DFT results

Nb₃VCrN₅ in R3m, No. 160 was studied in PBEsol, where its density of states within about 0.2 eV of the Fermi level equals 0.562 states/eV per atom, its spin polarisation near the Fermi level equals -3.69 % and its largest spin moment on one atom equals 1.893 μB.
MnNiGa₂ in P4/mmm, No. 123 (in the MnPdGa₂ lattice) was studied in PBEsol, where its density of states within about 0.2 eV of the Fermi level equals 0.530 states/eV per atom, its mean Fermi velocity equals 3.555 10⁵ m/s, its spin polarisation near the Fermi level equals -8.44 %, its largest spin moment on one atom equals 2.542 μB, its magnetocrystalline anisotropy (positive for an easy axis) equals 0.122 meV/atom and its magnetocrystalline anisotropy per volume (positive for an easy axis) equals 1.446 MJ/m³.
Within LDA, Nb₃Cu₄ in I4/mmm, No. 139 is found to have a density of states within about 0.2 eV of the Fermi level of 0.666 states/eV per atom.
Within PBEsol, Ba₂IrCuAl₄ in Amm2, No. 38 (ε_biax = -1.2% in the (100) plane) is found to have a density of states within about 0.2 eV of the Fermi level of 0.552 states/eV per atom, an energy relative to the unstrained cell of 2.033 meV/atom and a mean in-plane stress, positive in tension of -1.200 GPa.
Within HSE06, Cd6InSb in I4/mmm (remark: doubtful) is found to have a density of states within about 0.2 eV of the Fermi level of 0.346 states/eV per atom.
ε-tantalum nitride in P6̄2m, No. 189 (+1.2% shear deformation between [11̄00] and [112̄0]) was studied in mBEEF, where its density of states within about 0.2 eV of the Fermi level equals 0.095 states/eV per atom.
Within LDA, MgCo₆GaC₂ in Fm3̄m, No. 225 (uniaxial strain ∥ [111]: +3%) is found to have a density of states within about 0.2 eV of the Fermi level of 0.851 states/eV per atom and a largest spin moment on one atom of 0.000 μB.
Within optB88-vdW, Ca₂Ni₃As in R3̄m, No. 166 is found to have a density of states within about 0.2 eV of the Fermi level of 0.567 states/eV per atom.